| compound | symmetry | system | method | remark | result |
|---|---|---|---|---|---|
| BiTeI | - | Si on the Bi site in a sheet, under +0.75% of biaxial strain in its plane, 25% Si | DFT (PBE) | - | net spin magnetisation per cell 1 Bohr magnetons; maximum site-projected spin moment 0.189 Bohr magnetons |
| TiSi(010) surface | Cmmm, orthorhombic | 8.2 Å film | DFT (PBEsol) | - | E_vac − E_F 3.66 eV |
| Sn4HfS10 | C2/m, monoclinic | nanosheet, 1 layer | optB88-vdW | doubtful: the k-mesh, or the interpolation on it, may be too coarse | ionization energy 6.95 eV |
| GeSi9 | Cm | - | r2SCAN meta-GGA | - | cell length a 12.80 Å; b 3.862 Å; unit cell dimension c 9.455 Å |
| CoRuNi3Si10 | Imm2 | - | DFT (PBEsol) | - | ΔE_f -0.50 eV atom⁻¹ |
| TaNbO5 | P21/m | (010) surface, 5.8 Å film | HSE06@PBE | - | ionization energy 7.44 eV |
| monoclinic Cr3Te4(001) surface | - | 18.4 Å film | DFT (PBE) | - | mean nearest-neighbour distance 2.700 Å; film thickness measured between the outermost atomic centers 17.60 Å; shortest interatomic distance d_min 2.577 Å |
| SnGaCa2 | Amm2, orthorhombic | neutral missing Ga atom, 28-atom cell | DFT (PBEsol) | - | largest atomic shift in the host crystal 0.108 Å |